DFT results

Ru₂B₃ (P6₃/mmc), osmium on the ruthenium site, substituted fraction x = 1/16 by HSE06 -> substitution energy 0.3 eV
L12 MnNi₃, germanium on the nickel site, substituted fraction x = 1/24 by r2SCAN -> substitution energy -0.6 eV
6R-TaSe2 (R3m), La substituting for Ta (site 1 of 2), 1 in 8 by MACE-MPA-0 (machine-learned potential) (remark: doubtful: it includes the strain energy of another functional's geometry) -> substitution energy -0.1 eV
Ba₂LaNbO₆ (R3̄), molybdenum on the niobium site, substituted fraction x = 1/4 by HSE06 (remark: doubtful: it includes the strain energy of another functional's geometry) -> substitution energy 3.5 eV
InAlO₂ (R3̄m), titanium on the aluminum site, substituted fraction x = 1/7 by WC (remark: doubtful: it includes the strain energy of another functional's geometry) -> substitution energy -0.3 eV
K₂SrThSe₄ (P2/m), cerium on the thorium site, substituted fraction x = 1/4 by HSE06 -> substitution energy 0.5 eV
SrAl₄O₇ (C2/c), arsenic on the oxygen site (site 1 of 4), substituted fraction x = 1/28 by r2SCAN+D3(BJ) -> substitution energy 8.0 eV
Ag₃AsO₄ (P4̄3n), platinum on the silver site, substituted fraction x = 1/12 by r2SCAN -> substitution energy 1.4 eV
beta-Nb₂C, chromium on the niobium site, substituted fraction x = 1/18 by r2SCAN -> substitution energy 1.5 eV
Co₃ZnGa₂ (P4/mmm), aluminum on the cobalt site (next to 8 Ga), substituted fraction x = 1/12 by r2SCAN (remark: doubtful: it includes the strain energy of another functional's geometry) -> substitution energy 0.7 eV
ADP (H₆PNO₄) (I4̄2d), germanium on the phosphorus site, substituted fraction x = 1/4 by mBEEF (remark: doubtful: the cell's symmetry or starting geometry may have kept it from a lower structure) -> substitution energy 4.1 eV
PdAu₂Cu₄Sn₅ (P3m1), lithium on the copper site (site 1 of 4), substituted fraction x = 1/12 by SOGGA (remark: doubtful: it includes the strain energy of another functional's geometry) -> substitution energy -0.3 eV